Simulation summary

compound & symmetry & functional & result \\
\hline
Cd5Hg3SSeTe6 & P1 & r²SCAN & mean distance from Hg to its 4 nearest neighbours 2.807 Å \\
AgHgAsS3 & Cc & r²SCAN & mean distance from Hg to its 4 nearest neighbours 2.643 Å \\
triclinic CdHgMg6O12Zn4 & P1, No. 1 & GGA-PBEsol & mean distance from Hg to its 4 nearest neighbours 2.239 Å \\
triclinic CdHg3Te6Zn2 & P1, No. 1 & GGA-PBEsol & mean distance from Hg to its 4 nearest neighbours 2.814 Å \\
monoclinic Hg2Te3Zn & Cc, No. 9 & GGA-PBEsol & mean distance from Hg to its 4 nearest neighbours 2.814 Å \\
monoclinic Cd2HgMgS2Te2 & Cm, No. 8 & r²SCAN & mean distance from Hg to its 4 nearest neighbours 2.782 Å; mean distance from Mg to its 4 nearest neighbours 2.655 Å \\